Calculated properties

| Formula | Space group | Case | Method | Result |
|---|---|---|---|---|
| Pa2Rh2Sn | P4/mbm | - | DFT-r2SCAN | average volume per atom 21.0 A^3/atom |
| CaLaF5 | P2_12_12_1 | non-spin-polarized | DFT-r2SCAN | calculated density 4.50 g cm⁻³; atomisation energy per atom 5.79 eV atom⁻¹ |